Compound; Space group; Method; Remark; Result
AgBO₂ (silver metaborate); No. 9; PBEsol; without LO-TO splitting; top optical phonon 1364 cm-1
AlSnTe3; P-31m; r²SCAN+rVV10; -; lowest optical phonon at the zone centre (negative if imaginary) 31.90 cm⁻¹
cesium magnesium silver telluride (CsMgAgTe₂); No. 119; PET-OMAD-S+D3(BJ) (machine-learned potential); -; bulk modulus 29 GPa
copper arsenide (Cu₂As); No. 71; PBEsol; -; theoretical band gap 0.00 eV